Task: estimate the r²SCAN+U result for LiMnFeO3 in Cm.
Answer: energy gain of the lowest magnetic state found (collinear or noncollinear) over the trial's own order 10.5 meV per magnetic atom, energy gain of noncollinear order at fixed geometry 8.4 meV per magnetic atom, angle between the nearest non-collinear spins 103 degrees, energy lowering from the most stable collinear to a non-collinear spin structure 10.5 meV per magnetic atom, energy gain of noncoplanar order over the lowest coplanar or collinear state 0.0 meV per magnetic atom and EFM − E_min (minimum over collinear and non-collinear orders) 257 meV per magnetic atom

Q: What does r²SCAN+U give for MoTcO5 (molybdenum technetium oxide) in No. 5?
A: The energy gain of the lowest magnetic state found (collinear or noncollinear) over the trial's own order is 0.0 meV per magnetic atom, the energy gain of noncollinear order at fixed geometry is 0.0 meV per magnetic atom, the energy lowering from the most stable collinear to a non-collinear spin structure is 0.0 meV per magnetic atom, the energy gain of noncoplanar order over the lowest coplanar or collinear state is 0.0 meV per magnetic atom, the magnetization allowing for noncollinear spins is 0.00 T and the resultant moment per magnetic site with spin orientations relaxed is 0.00 μB.